Calculated properties

According to ωB97M-V//ωB97X-D3(BJ), gaseous RuO2F2 (name: difluorodioxoruthenium) has an energy change on structural relaxation of the cation after vertical ionization of -0.35 eV and a negative-ion energy change on relaxing from the neutral's geometry of -0.47 eV.